Calculated properties

Within VASP (PBEsol), the 4H polytype of SiC containing 10^19.1 Al dopant atoms/cm³ after growth at 2175 °C in a 10^−1 bar hydrogen ambient with anion share 1 (remark: hydrogen from H2 or its compound with the anion, whichever gives it the lower chemical potential) is found to have a log₁₀ of the hole density in cm⁻³ of 18.34, a log10 of the compensating charge density in cm⁻³ of 15.02, a log10 concentration at the solubility limit (at./cm³) of 20.68 and a solute supersaturation Δμ of -1.25 eV.

Within VASP (PBEsol with hybrid band edges), GaP grown at 700 °C (anion share 0.3) with Be at a doping level of 10^17 cm⁻³ is found to have a log₁₀ of the hole density in cm⁻³ of 16.98, a log10 concentration at the solubility limit (at./cm³) of 19.53 and a solute supersaturation Δμ of -0.700 eV.

MoS2, doped with 10^19.78 cm⁻³ Nb, grown at 400 °C with anion share 0.3 was studied in HSE06 defect energies with mass action, where its log₁₀ of the hole density in cm⁻³ equals 18.72 and its solute supersaturation Δμ equals 0.0799 eV.

(B, P)-codoped Si (N_B = 10^20.63 cm⁻³, N_P = 10^20.3 cm⁻³, T_growth = 1100 °C) was studied in VASP (PBEsol with hybrid band edges), where its log₁₀ of the hole density in cm⁻³ equals 20.36, its log10 of the compensating charge density in cm⁻³ equals 20.2, its log10 concentration at the solubility limit (at./cm³) equals 19.90 and its solute supersaturation Δμ equals 0.432 eV.